Calculated properties

L12 Fe3Ge, dilute limit of Ga doping
functional: r2SCAN meta-GGA
remark: it replaces Ge
ΔH_sol at saturation: -0.01 eV
solute misfit volume: -1.1 Å³ per solute atom
magnetic moment m of the solute: -0.2 μB

MgHg2S3 in Imm2, Li on Hg's site, in the growth that favours it most
functional: r2SCAN+rVV10 with HSE06 band edges
remark: further charges may be stable
defect formation energy at mid-gap: 0.33 eV

C16H12CdN10S2 in P-1, (010) surface, ending in H over H and C, from the bulk band edges
functional: HSE06 hybrid DFT
IP: 5.9 eV

ZnYAsO in P4/nmm, (102) face, ZnO-terminated, with As beneath, from the bulk band edges
functional: r2SCAN meta-GGA
electron affinity: 2.6 eV